DFT results

Calculations on YIrCu (Imma) with MS2 yield a net spin moment of 0.00 μ_B/atom.
With DFT (r2SCAN), we obtain for ZnCo3S4 (#121) a net spin moment of 0.00 μ_B/atom.
Calculations on Cu2CdBS3Br (#31) with hybrid DFT (HSE06) yield a net spin moment of 0.00 μ_B/atom.
With r2SCAN+rVV10, we obtain for ZnSi2Te (#160) a net spin moment of 0.00 μ_B/atom.
With DFT (r2SCAN), we obtain for NaGdTi2O6 (#36) a net spin moment of 0.00 μ_B/atom.
Calculations on LiVRuSi (F-43m) with DFT (r2SCAN) yield a net spin moment of 0.00 μ_B/atom.
With DFT (r2SCAN), we obtain for ordered Mg0.5Zn0.5F2 (#65) a net spin moment of 0.00 μ_B/atom.
Calculations on Cu2ZnAl (P4/mmm) with DFT (r2SCAN) yield a net spin moment of 0.00 μ_B/atom.
Calculations on Ni3Be2Zn (P4/mmm) with DFT (r2SCAN) yield a net spin moment of 0.00 μ_B/atom.
With r2SCAN+rVV10, we obtain for Ga2GeTe (#31) a net spin moment of 0.00 μ_B/atom.
With optB86b-vdW, we obtain for platinum digermanide (#64) a net spin moment of 0.00 μ_B/atom.
With r2SCAN+rVV10, we obtain for Er15Ga2Si14 (Imm2) (remark: 4f moments left out) a net spin moment of 0.00 μ_B/atom.